## In-Ga-O in the amorphous phase (In:Ga at. ratio 1:1), O atom (bonded to 3 In and 1 Ga; 3.25 Å from the defect) at an O vacancy holding one H (charge +1; as H on metal; the missing O was bonded to 2 In and 2 Ga; nearest metals Ga at 2.1 Å, In at 2.2 Å, Ga at 2.4 Å, In at 2.9 Å and In at 3.4 Å)
LAK on r²SCAN geometries results
remark: such values missed their lab check; a learned potential made the glass; the structure isn't a minimum in HSE06
¹⁷O NMR quadrupolar coupling parameter C_Q: 2.57 MHz

## an SnS-type monolayer of SnGeSeTe (Ge and Te above, Sn and Se below), uniform polarization reversal at fixed lattice
DFT-r2SCAN results
remark: not checked against measurements
polarisation switching barrier: 142.23 meV per 4-atom cell

## ordered Hf0.5Zr0.5O2 in Pc, Si_Hf-W_Hf associate, polar orthorhombic phase, Hf and Zr in alternate (001) planes, charge 0, spin 1, about C1 symmetry, nucleus: Hf with 7 O at 2.03 to 2.30 Å, 3.74 Å from the atom with the most spin
DD-PBE0 on HSE06 geometries results
remark: hardly checked against measurements for such a metal; the isotropic part lacks core polarization
¹⁷⁷Hf isotropic hyperfine parameter a_iso: 3.38 MHz
¹⁷⁷Hf dipolar HFC A_dip (A∥ = A_iso + 2A_dip): 0.29 MHz

## surface reaction CHNC(CH3)NC_ads → CH3C(N)NC_ads + CH_ads at the Al/Ru-terminated (110) surface of RuAl
RPBE//rev-vdW-DF2 results
forward activation barrier from the adsorbed reactant: 1.20 eV